Q: What does DFT-r2SCAN give for pectolite (NaCa$_{2}$Si$_{3}$O$_{8}$(OH))?
A: The bulk modulus B is 93 GPa.

Task: estimate the r²SCAN shifted to the HSE06 gap result for CaB$_{12}$C$_{2}$ (Imma, orthorhombic).
Answer: long-wavelength index of refraction 2.73, clamped-ion dielectric permittivity ε(∞) 7.45, index of refraction at 589 nm 2.84, Δn(λ → ∞) 0.061, Δn at 589 nm 0.075 and direct absorption onset at α = 1 μm⁻¹ 3.53 eV

Q: What does DFT-r2SCAN give for Fe$_{2}$Pd$_{9}$Ag (P4/mmm, tetragonal)?
A: The average volume per atom is 14.8 A^3/atom.

Task: estimate the DFT-r2SCAN result for BaLaAl$_{2}$Ge (Cmcm, orthorhombic).
Answer: interband imaginary permittivity ε″ at 0.5 eV 31, interband imaginary permittivity ε″ at 0.75 eV 22, interband imaginary permittivity ε″ at 1 eV 16, interband imaginary permittivity ε″ at 1.25 eV 17, interband imaginary permittivity ε″ at 1.5 eV 16 and interband imaginary permittivity ε″ at 2 eV 16